DFT results

According to r²SCAN, ordered Ba₀.₂₅Sr₀.₇₅Ir (space group Pm, no. 6) has a calculated band gap of 0.00 eV. According to MACE-MPA-0 (machine-learned potential), NiPdCo₅Fe₇ (space group P4mm, no. 99) has a shear modulus (Hill average) of 76.44 GPa, a Young's modulus (Hill average) of 202.0 GPa, an elastic constant C11 of 248.6 GPa, an elastic constant C12 of 148.6 GPa, an elastic constant C13 of 169.2 GPa and an elastic constant C33 of 225.0 GPa. According to GGA-PBEsol, CuCsS (space group Cmcm, no. 63) (remark: without LO-TO splitting) has a highest zone-center phonon of 431 cm-1. According to EAM (force field), Au₈Co (space group I4/mmm, no. 139) (remark: not the ground state) has a volume of 16.3 Å³/atom. At the HSE level, a neutral Sn vacancy (site 4 of 5) in Sn5Ge10Si (space group P3m1) (48-atom cell) shows a calculated gap between filled and empty levels of 0.000 eV. According to r²SCAN, a lead atom occupying an indium lattice site in GaInNb₄B₂ (space group P6̄m2, no. 187) (1/4 substitution) has a lattice constant a of 3.225 Å, a lattice constant c of 14.10 Å, a mean distance from the doped site to its 12 nearest neighbours of 3.139 Å and a change in volume per atom of 0.221 %. At the optPBE-vdW level, WMoS2Te2 (space group P21/m) shows a density of states within about 0.4 eV of the Fermi level of 0.331 states/eV per atom. At the r²SCAN level, Ga₂LaSr (010) (space group P2₁/m, no. 11) (8.7 Å slab) shows a mean distance to the nearest neighbour of 2.879 Å, a distance between the film's outermost nuclei of 6.748 Å and a shortest distance between two atoms of 2.563 Å.